Simulation summary

formula; space group; system; functional; ¹⁷O isotropic hyperfine coupling constant [MHz]; anisotropic ¹⁷O hyperfine coupling constant b (A∥ = a + 2b) [MHz]; eQV_zz/h at the ¹⁷O nucleus [MHz]; ∫(ρ↑ − ρ↓) dV over the atom's Voronoi cell [electrons]
baddeleyite-type HfO₂; -; Mn incorporated on the Hf sublattice, charge 0, spin 3/2, about C1 symmetry, nucleus: O with 1 Mn at 2.05 Å and 3 Hf at 2.16 to 2.27 Å, 2.05 Å from the atom with the most spin; DD-PBE0 on HSE06 geometries; -0.26; 1.96; -2.76; -0.015
alpha-quartz SiO2; P3221; C on O's site, charge 0, spin 1, about C1 symmetry, nucleus: O with 2 Si at 1.61 Å, 3.3 Å from the atom with the most spin; PBEsol on HSE06 geometries; -2.83; -0.84; -5.17; 0.014